Calculated properties

compound; symmetry; system; method; remark; result
alpha-quartz SiO2; -; substitutional cadmium impurity at the silicon site, site fraction 1/18; PBEsol; -; "net spin magnetization integrated over the cell 2 Bohr magnetons; maximum site-projected spin moment 0.297 Bohr magnetons"
Co7Ge3Si; No. 156; substitutional nickel impurity at the cobalt site (next to 6 Co, 2 Ge and 3 Si), site fraction 1/21; PBEsol; doubtful; net spin magnetization integrated over the cell 7.71 Bohr magnetons
orthorhombic LaYO3; Pnma; Ba substituting for Y, 12.5% Ba; r2SCAN+D3(BJ)-ATM; -; "net spin magnetization integrated over the cell 1 Bohr magnetons; maximum site-projected spin moment 0.587 Bohr magnetons"
Ag2CoSn3Se8; No. 166; neutral vacant selenium site (next to 1 Ag and 3 Sn), 28 atoms/cell; HSE06; -; "net spin magnetization integrated over the cell 1.808 Bohr magnetons; maximum site-projected spin moment 1.203 Bohr magnetons"
Mo2VReTe8; No. 25; substitutional bromine impurity at the tellurium site (next to 2 Mo and 1 Re), 12.5% Br doping; LDA; doubtful; net spin magnetization integrated over the cell 0.415 Bohr magnetons
Cs2BrClF2; No. 107; neutral vacant cesium site (site 2 of 2), 30 atoms/cell; AM05; -; "net spin magnetization integrated over the cell 0.994 Bohr magnetons; maximum site-projected spin moment 0.100 Bohr magnetons"
scheelite-type CaMoO4; -; substitutional lead impurity at the molybdenum site, site fraction 1/8; SCAN+rVV10; -; "net spin magnetization integrated over the cell 2.001 Bohr magnetons; maximum site-projected spin moment 0.562 Bohr magnetons"
InWO4F; No. 12; substitutional nitrogen impurity at the oxygen site (site 1 of 3), site fraction 1/16; r2SCAN; -; "net spin magnetization integrated over the cell 1 Bohr magnetons; maximum site-projected spin moment 0.636 Bohr magnetons"
RbAlC2O6; No. 148; substitutional cobalt impurity at the aluminum site, site fraction 1/4; r2SCAN; -; "net spin magnetization integrated over the cell 4 Bohr magnetons; maximum site-projected spin moment 3.066 Bohr magnetons"
PbRu2O6; No. 162; neutral lead-on-ruthenium antisite, 27 atoms/cell; WC; doubtful: a missing or small moment may come from starting with too little spin, or none; "net spin magnetization integrated over the cell 0.009 Bohr magnetons; maximum site-projected spin moment 0.002 Bohr magnetons"
MgCdZn4S6; No. 146; substitutional gallium impurity at the cadmium site, site fraction 1/4; PBEsol; doubtful: the moment doesn't fit the electron count, so bands are partly filled on this k-mesh; "net spin magnetization integrated over the cell 0.750 Bohr magnetons; maximum site-projected spin moment 0.184 Bohr magnetons"
CoC4N2H4Cl2; -; neutral carbon-on-chlorine antisite in a sheet, 26 atoms/cell; LDA; -; "net spin magnetization integrated over the cell 3 Bohr magnetons; maximum site-projected spin moment 1.421 Bohr magnetons"
ordered Hf0.5Ti0.5O2; No. 113; substitutional chlorine impurity at the oxygen site (next to 2 Hf and 1 Ti), site fraction 1/16; PBEsol; -; "net spin magnetization integrated over the cell 1 Bohr magnetons; maximum site-projected spin moment 0.237 Bohr magnetons"
D03 Fe3Si; -; substitutional beryllium impurity at the silicon site, site fraction 1/8; r2SCAN; doubtful; net spin magnetization integrated over the cell 53.08 Bohr magnetons
CuSiF6; No. 2; substitutional oxygen impurity at the fluorine site (site 1 of 3), 16.7% O doping; PBEsol; -; "net spin magnetization integrated over the cell 2 Bohr magnetons; maximum site-projected spin moment 0.823 Bohr magnetons"
Lu2GeSiO7; Cm; neutral H interstitial, 33-atom cell; PBEsol; -; "net spin magnetization integrated over the cell 1 Bohr magnetons; maximum site-projected spin moment 0.166 Bohr magnetons"